First-principles data

Formula  Space group  Theory  Remark  Result
Cu2ZnGeTe4  I-4  r²SCAN + SOC  The undoped crystal's own electrons and holes change the coefficient by 10 μV/K or more up to 10²⁰ per cm³ at 300 K, up to 10²⁰ at 600 K and up to 10²⁰ at 900 K, and the second set's often at heavier doping and lower temperature too. Those values, of which some even have their sign reversed, hang on the overlap, and on giving electrons and holes the same relaxation time. r2SCAN can close a real gap. HSE06 gives these bands a gap of 0.37 eV  intrinsic a-axis thermopower at room temperature -18 μV/K; intrinsic a-axis thermopower at 600 K -24 μV/K; intrinsic a-axis thermopower at 900 K -21 μV/K; undoped thermopower at room temperature with ∇T along c -6 μV/K; undoped thermopower at 600 K with ∇T along c 6 μV/K; undoped thermopower at 900 K with ∇T along c 31 μV/K
Cs2P3  Fmmm, No. 69  r²SCAN + SOC  The undoped crystal's own electrons and holes change the coefficient by 10 μV/K or more up to 10¹⁸ per cm³ at 900 K, and the second set's often at heavier doping and lower temperature too. Those values hang on the gap, and on giving electrons and holes the same relaxation time. r2SCAN usually makes a gap too narrow. HSE06 gives these bands a gap of 1.37 eV  intrinsic a-axis thermopower at 600 K -139 μV/K; intrinsic a-axis thermopower at 900 K -156 μV/K; intrinsic b-axis thermopower at 600 K 172 μV/K; intrinsic b-axis thermopower at 900 K 102 μV/K; undoped thermopower at 600 K with ∇T along c -446 μV/K; undoped thermopower at 900 K with ∇T along c -305 μV/K